Ba₂SrNb₅O₁₅ in P4/mbm
functional: DFT (r2SCAN)
DOS at EF: 0.11 per eV per atom

Pt₆ZnBi in P4/mmm
functional: DFT (r2SCAN)
modulus of rigidity: 56.2 GPa
modulus of elasticity: 155 GPa
Poisson ratio: 0.38
mass per unit volume: 18.6 g/cm3
B: 206 GPa
universal anisotropic index: 0.14

ErCrB4 in Pbam
functional: DFT (r2SCAN)
maximum atomic-sphere spin moment excluding 4f moments: 1.59 Bohr magnetons
total energy of the lowest non-AM ordering minus that of the lowest AM ordering: -192 meV per magnetic atom

YPt₂Zn₃ in P6/mmm
functional: DFT (r2SCAN)
stiffness coefficient c11: 199 GPa
stiffness coefficient c12: 91.9 GPa
stiffness coefficient c13: 103 GPa
stiffness coefficient c33: 253 GPa
stiffness coefficient c44: 51.1 GPa

K₃GaSe₃ in P2₁/c
functional: r2SCAN+rVV10
modulus of rigidity: 6.6 GPa
modulus of elasticity: 17.8 GPa
Poisson ratio: 0.35
mass per unit volume: 3.32 g/cm3
B: 18.7 GPa
universal anisotropic index: 4.7

Ta₂MoRh in Fm3̄m
functional: DFT (r2SCAN)
bare plasma frequency ωpl: 5.28 eV
rms Fermi velocity ⟨v_F²⟩^(1/2): 4.59 ×10⁵ m/s
ρ0 × λ: 8.53 ×10⁻¹⁶ Ω m²

Cs2W3O9(TeO3) in P63
functional: DFT (r2SCAN)
average volume of cesium atoms by Bader partitioning: 35.9 Å3
average volume of tungsten atoms by Bader partitioning: 8.9 Å3
average volume of tellurium atoms by Bader partitioning: 17.3 Å3
average volume of oxygen atoms by Bader partitioning: 14.8 Å3

LaMgIr₂Ge₂ in P3̄m1
functional: DFT (r2SCAN)
bare plasma frequency ωpl: 5.12 eV
rms Fermi velocity ⟨v_F²⟩^(1/2): 5.57 ×10⁵ m/s
ρ0 × λ: 11.7 ×10⁻¹⁶ Ω m²
lowest free-carrier plasma energy: 2.80 eV
ωp,max: 5.95 eV
ρλ along the most favorable axis: 9.18 ×10⁻¹⁶ Ω m²